Calculated properties

Within r²SCAN, a-In-Ga-Zn-O (In:Ga:Zn = 2:1:1) containing an H_i defect (171-atom supercell, sample 5, E$_F$ at the CBM, referenced to ½H$_2$) (remark: a learned potential made the glass; the activation energy is too high, to judge by measurements) is found to have a combined formation (lowest) and long-range migration energy, E$_f$ + E$_b$, in the +1 charge state of -0.06 eV.

a-In-Ga-Zn-O (In:Ga:Zn = 3:1:1) containing an H_i defect (168-atom supercell, sample 7, E$_F$ at the CBM, referenced to ½H$_2$) was studied in r²SCAN (remark: a learned potential made the glass; the activation energy is too high, to judge by measurements), where its combined formation (lowest) and long-range migration energy, E$_f$ + E$_b$, in the +1 charge state equals -0.39 eV.

Within HSE06 (relaxed in HSE06), a-In-Ga-Sn-O (In:Ga:Sn = 4:1:1) containing an H_i defect (155-atom supercell, sample 4, E$_F$ at the CBM, referenced to ½H$_2$) (remark: a learned potential made the glass; the activation energy is too high, to judge by measurements on In-Ga-Zn oxides) is found to have a combined formation (lowest) and long-range migration energy, E$_f$ + E$_b$, in the +1 charge state of -0.02 eV.

Within HSE06, H at an interstitial site in amorphous Ga-Zn oxide (Ga:Zn = 1:2 at. ratio) (156-atom supercell, sample 3, E$_F$ at the CBM, referenced to ½H$_2$) (remark: a learned potential made the glass; the activation energy is too high, to judge by measurements) is found to have a combined formation (lowest) and long-range migration energy, E$_f$ + E$_b$, in the +1 charge state of 0.65 eV.

Within r²SCAN, H at an interstitial site in amorphous Ga-Zn oxide (Ga:Zn = 1:5 at. ratio) (150-atom supercell, sample 2, E$_F$ at the CBM, referenced to ½H$_2$) (remark: a learned potential made the glass; the activation energy is too high, to judge by measurements) is found to have a combined formation (lowest) and long-range migration energy, E$_f$ + E$_b$, in the +1 charge state of 0.18 eV.

Within HSE06, H at an interstitial site in amorphous In-Si oxide (In:Si = 5:1 at. ratio) (155-atom supercell, sample 1, E$_F$ at the CBM, referenced to ½H$_2$) (remark: a learned potential made the glass; the activation energy is too high, to judge by measurements on In-Ga-Zn oxides) is found to have a combined formation (lowest) and long-range migration energy, E$_f$ + E$_b$, in the +1 charge state of -0.05 eV.

Within r²SCAN, H at an interstitial site in amorphous In-Ga oxide (In:Ga = 2:1 at. ratio) (180-atom supercell, sample 6, E$_F$ at the CBM, referenced to ½H$_2$) (remark: a learned potential made the glass; the activation energy is too high, to judge by measurements) is found to have a combined formation (lowest) and long-range migration energy, E$_f$ + E$_b$, in the +1 charge state of 0.01 eV.

H at an interstitial site in amorphous Ga-Zn oxide (Ga:Zn = 1:1 at. ratio) (162-atom supercell, sample 5, E$_F$ at the CBM, referenced to ½H$_2$) was studied in HISS (remark: a learned potential made the glass; the activation energy is too high, to judge by measurements), where its combined formation (lowest) and long-range migration energy, E$_f$ + E$_b$, in the +1 charge state equals 1.13 eV.

Within DD-PBE0, H at an interstitial site in amorphous In-W oxide (In:W = 5:1 at. ratio) (averaged over samples, E$_F$ at the CBM, relative to ½H$_2$) (remark: a learned potential made the glass; the activation energy is too high, to judge by measurements on In-Ga-Zn oxides) is found to have a combined formation (lowest) and long-range migration energy, E$_f$ + E$_b$, in the +1 charge state of 0.82 eV.

H at an interstitial site in amorphous Ga-Zn oxide (Ga:Zn = 2:1 at. ratio) (168-atom supercell, sample 1, E$_F$ at the CBM, referenced to ½H$_2$) was studied in r²SCAN (remark: a learned potential made the glass; the activation energy is too high, to judge by measurements), where its combined formation (lowest) and long-range migration energy, E$_f$ + E$_b$, in the +1 charge state equals 0.78 eV.

H at an interstitial site in amorphous Sn-Zn oxide (Sn:Zn = 1:1 at. ratio) (155-atom supercell, sample 6, E$_F$ at the CBM, referenced to ½H$_2$) was studied in r²SCAN (remark: a learned potential made the glass; the activation energy is too high, to judge by measurements on In-Ga-Zn oxides), where its combined formation (lowest) and long-range migration energy, E$_f$ + E$_b$, in the +1 charge state equals -0.15 eV.

Within DD-PBE0, a-In-W-Zn-O (In:W:Zn = 3:1:2) containing an H_i defect (155-atom supercell, sample 5, E$_F$ at the CBM, referenced to ½H$_2$) (remark: a learned potential made the glass; the activation energy is too high, to judge by measurements on In-Ga-Zn oxides) is found to have a combined formation (lowest) and long-range migration energy, E$_f$ + E$_b$, in the +1 charge state of 1.03 eV.

Within r²SCAN, a-In-Ga-Zn-O (In:Ga:Zn = 3:1:2) containing an H_i defect (168-atom supercell, sample 7, E$_F$ at the CBM, referenced to ½H$_2$) (remark: a learned potential made the glass; the activation energy is too high, to judge by measurements) is found to have a combined formation (lowest) and long-range migration energy, E$_f$ + E$_b$, in the +1 charge state of -0.12 eV.

a-In-Al-Zn-O (In:Al:Zn = 3:1:2) containing an H_i defect (154-atom supercell, sample 1, E$_F$ at the CBM, referenced to ½H$_2$) was studied in DD-PBE0 (remark: a learned potential made the glass; the activation energy is too high, to judge by measurements on In-Ga-Zn oxides), where its combined formation (lowest) and long-range migration energy, E$_f$ + E$_b$, in the +1 charge state equals 0.65 eV.

interstitial H in amorphous In-W oxide (In:W = 14:1) (mean over samples, Fermi level at the conduction band minimum, against ½H2) was studied in HISS (remark: a learned potential made the glass; the activation energy is too high, to judge by measurements on In-Ga-Zn oxides), where its combined formation (lowest) and long-range migration energy, E$_f$ + E$_b$, in the +1 charge state equals 0.21 eV.

Within HISS, H at an interstitial site in amorphous In-Ti oxide (In:Ti = 5:1 at. ratio) (155-atom supercell, sample 2, E$_F$ at the CBM, referenced to ½H$_2$) (remark: a learned potential made the glass; the activation energy is too high, to judge by measurements on In-Ga-Zn oxides) is found to have a combined formation (lowest) and long-range migration energy, E$_f$ + E$_b$, in the +1 charge state of 0.54 eV.